DFT results

In2AlAs3 in P3m1, (11-20) surface, 4.3 Å film by GGA-PBE => surface energy 0.40 J/m²
trigonal In₆PAs₃Sb₂ in P3m1, trigonal, neutral P on the As site (site 3 of 3), pure-element reservoirs, 36-atom supercell by MACE-MPA-0 (machine-learned potential) => formation energy 0.07 eV
FeB-type titanium monosilicide, (001) facet, thickness t = 4.9 Å by LDA => density of states within about 0.2 eV of the Fermi level 1.184 states/eV per atom
trigonal In₂SeS in P-3m1, trigonal, neutral In interstitial, pure-element reservoirs, 32-atom supercell by MACE-MPA-0+D3(BJ) (machine-learned potential) => formation energy 0.23 eV
orthorhombic GeC₂Si₅ in Amm2, orthorhombic, neutral H interstitial, calculated in a cell of 32 atoms by WC => density of states within about 0.4 eV of the Fermi level 0.192 states/eV per atom
triclinic Al₂B₁₂CN₁₃ in P1, triclinic, dopants far apart by r²SCAN+rVV10 => net spin moment of the cell 2 μB, largest spin moment on one atom 0.264 μB
tetragonal La₂Si₃N₄O₃ in P-42₁m, tetragonal, (100) facet, thickness t = 7.8 Å by GGA-PBE => surface energy 2.11 J/m²
monoclinic VNbO₄ in P2₁, monoclinic by GGA-PBEsol => density of states within about 0.4 eV of the Fermi level 0.442 states/eV per atom, spin polarisation near the Fermi level 70.63 %, largest spin moment on one atom 1.295 μB
trigonal Mg₂ZnSi₃N₆ in P31m, trigonal by GGA-PBE (remark: doubtful) => mean electronic relative permittivity 5.078
tetragonal V₂MnCo in P4/mmm, tetragonal, (110) facet, thickness t = 4.0 Å by r²SCAN (remark: doubtful: it includes the strain energy of another functional's geometry) => surface energy 2.62 J/m²
Ga₂TeS, 2D sheet by PET-OMAD-S+D3(BJ) (machine-learned potential) => mean in-plane Young's modulus of the sheet 59.61 N/m
trigonal GeSi₄C in P3m1, trigonal by PET-MAD-S 1.6 (machine-learned potential) => bulk modulus 98 GPa